Computed values

Compound  Case  Method  Closest approach of the molecule's O to any surface Cu atom [Å]  Δz of the precursor's Ru from the undisturbed layer's top heavy atom, positive above it [Å]  Bader charge of the adsorbate [e]
clean (111) facet of Cu  RuO4 adsorbed on a full inhibitor layer of (dimethylamino)dimethyl(octyl)silane (bound by SiMe2(nOct)(NMe2) → SiC12H28N* + ½ H2; 1.3 per nm²), less one molecule per cell,, 1.48 nm² supercell  r2SCAN+rVV10  1.97  -2.2  -2.07